| Compound | Symmetry | Functional | Maximum local magnetic moment [μ_B] | Saturation magnetic polarisation J$_s$ [T] | E(lowest non-FM order) − E(FM) [meV per magnetic atom] |
|---|---|---|---|---|---|
| SrV$_3$O$_7$ | Pmmn, no. 59 | r²SCAN+U | 0.71 | 0.00 | -3 |